{"compound": "wurtzite AlN", "space_group": "P63mc", "system": "Sc on Al's site next to Y on Al's site, charge -1, spin 1/2, about C1 symmetry, nucleus: Al with 4 N at 1.83 to 1.91 Å, 3.13 Å from the atom with the most spin", "method": "DD-PBE0 on HSE06 geometries", "²⁷Al quadrupolar coupling constant [MHz]": 3.76, "spin density integrated over the atom's Voronoi cell [electrons]": 0.006}